r²SCAN gives the [010]-tilt symmetric (1 0 11) grain boundary in WSi2 (C11b structure) (remark: not checked against measurements) a grain boundary energy of 2.337 J/m² and an excess volume per area of 0.35 Å.

RPBE predicts that CSL Σ5 symmetric tilt grain boundary on (310), tilt axis [001], in fcc Au (remark: the same calculation in r2SCAN missed its lab check) has a grain boundary energy of 0.330 J/m².